Calculated properties

CCSD(T)//PBE0-D3(BJ) predicts that the gas-phase reaction RuCp(dmpd) + H2 → RuCpH + Hdmpd (dmpd: 2,4-dimethylpentadienyl) (remark: not checked against measurements) has a reaction enthalpy ΔHr at T = 298 K of 295.6 kJ mol⁻¹. CCSD(T)//ωB97X-D3(BJ) gives the metathesis reaction HfF4 + SiH2Cl2 → HfClF3 + SiH2ClF in the gas phase (remark: not checked against measurements) an enthalpy change of the reaction at 298 K of -26.3 kJ mol⁻¹. r2SCAN-D4//PBE0-D3(BJ) predicts that the gas-phase reaction Ti(OiPr)4 + SiH4 → TiH(OiPr)3 + SiH3(OiPr) (remark: not checked against measurements) has a reaction enthalpy ΔHr at T = 298 K of 78.0 kJ mol⁻¹. CCSD(T)//ωB97X-D3(BJ) predicts that the gas-phase insertion GeH4 + SiCl2 → GeH3SiHCl2 has an enthalpy change of the reaction at 298 K of -150.7 kJ mol⁻¹. PW6B95-D3(BJ)//ωB97X-D3(BJ) predicts that the gas-phase ligand exchange TaCl5 + SiH3N(CH3)2 → Ta(N(CH3)2)Cl4 + SiH3Cl (remark: not checked against measurements) has an enthalpy change of the reaction at 298 K of -35.2 kJ mol⁻¹. PBE0-D3(BJ) gives the gas-phase reaction Bi(NEt2)3 → Bi(NHEt)(NEt2)2 + C2H4 (remark: not checked against measurements) a reaction enthalpy ΔHr at T = 298 K of 88.2 kJ mol⁻¹ and a ΔS of reaction at T = 298 K and p = 1 bar of 171 J/(mol K). ωB97M-V//ωB97X-D3(BJ) predicts that the gas-phase insertion GaF3 + SiH2 → Ga(SiH2F)F2 has an enthalpy change of the reaction at 298 K of -304.3 kJ mol⁻¹, a reaction Gibbs energy ΔrG at 100 °C and 1 bar of -254.5 kJ mol⁻¹, a reaction Gibbs energy ΔrG at 200 °C and 1 bar of -240.5 kJ mol⁻¹, a reaction Gibbs energy ΔrG at 300 °C and 1 bar of -226.4 kJ mol⁻¹ and a reaction Gibbs energy ΔrG at 400 °C and 1 bar of -212.4 kJ mol⁻¹. PBE0-D3(BJ) predicts that the gas-phase reaction ZrCl3(OEt) → ZrCl3(OH) + C2H4 (remark: not checked against measurements) has a reaction enthalpy ΔHr at T = 298 K of 87.0 kJ mol⁻¹ and a ΔS of reaction at T = 298 K and p = 1 bar of 154 J/(mol K).